Simulation summary

compound & space group & method & bulk modulus [GPa] \\
\hline
rhombohedral Zn₂Al₃CrO₈ & No. 166 & r2SCAN+U & 208 \\